Computed values

Calculations on Li2HgGeS2Se2 in Fmm2 (in the Li2HgSiS2Se2 lattice) with PET-MAD-S 1.6 (machine-learned potential) yield a K0 of 44 GPa. With r2SCAN meta-GGA, we obtain for Mg4La2AuAg in Amm2 (+3.6% biaxial strain in the (010) plane) a volume per atom of 25.5 A^3/atom. With HSE06 hybrid DFT, we obtain for rock-salt TaC in Fm-3m (-0.8% uniaxial strain along [110]) a N(E) within ~0.2 eV of EF of 0.250 states/eV per atom, a mean Fermi speed of 11.94 10⁵ m/s, a ΔE vs. the undeformed cell of 1.189 meV per atom and a stress along the uniaxial loading direction (positive for tension) of -4.431 GPa. With DFT (PBEsol), we obtain for ordered RbMg0.5Hg0.5F3 in Fm-3m a K0 of 64 GPa.